Calculated properties

Within RPBE+U, hafnium germanate (I-4m2) is found to have a hole mass (harmonic mean over directions) of 4.029 m_e.
Within SevenNet-0 (machine-learned potential), BaSc2HfO6 (I-42m) (remark: without LO-TO splitting) is found to have a highest zone-center phonon frequency of 699 cm⁻¹.
Within PBEsol, PbCaHfSnO6 (F-43m) is found to have a volume of 13 Å³ per atom.
Within PBEsol, Ni4P3S5 (R3) is found to have a density of states within about 0.4 eV of the Fermi level of 0.542 states/eV per atom.